Q: What does r2SCAN meta-GGA give for interstitial Au in Gd3Ga5O12 [Ia-3d] (remark: with the framework broken)?
A: The binding energy of a single interstitial Au atom is -6.46 eV.

Task: estimate the r²SCAN+rVV10 result for Sc4SiSe3 [I4/mmm].
Answer: elongation of the equilibrium morphology 1.06, flatness of the equilibrium crystal habit 1, surface energy weighted by Wulff facet area fractions 0.81 J/m2, formation energy of a 5 nm nanoparticle -1.496 eV atom⁻¹, Wulff crystal sphericity 0.82 and area fraction of {001} facets in the Wulff shape 30.7 %

Q: What does HSE06 hybrid DFT give for CaLu2O4 [Cmcm]?
A: The calculated direct band gap is 4.97 eV and the calculated electronic band gap Eg with SOC included is 4.73 eV.

Q: What does r2SCAN meta-GGA give for the (20-1) Ca3AuSn3 surface [C2/m]?
A: The E_vac − EF is 2.95 eV.

Q: What does r2SCAN meta-GGA give for RhPd3Si8 [Pm-3m]?
A: The enthalpy of formation is -0.25 eV atom⁻¹.

Q: What does r2SCAN meta-GGA give for the (001) LaIn3Al8Sb12 surface [P1]?
A: The surface energy σ is 0.54 J/m2.

Task: estimate the r²SCAN+rVV10 result for ordered Sc0.5Al0.5N [Pna21].
Answer: calculated electronic band gap 3.39 eV

Q: What does r2SCAN meta-GGA give for WMn2P12 [C2/c]?
A: The cell volume per atom is 14.4 Å3/atom.